GGA-PBEsol run on TaAl2 (space group P4/mmm) finished: bulk resistivity × MFP, c direction = 7.704 10⁻¹⁶ Ω m²
r²SCAN run on BaCuSrZn (space group R3m, rhombohedral), in the BaSrPtZn lattice finished: bulk resistivity × MFP, c direction = 22.44 10⁻¹⁶ Ω m²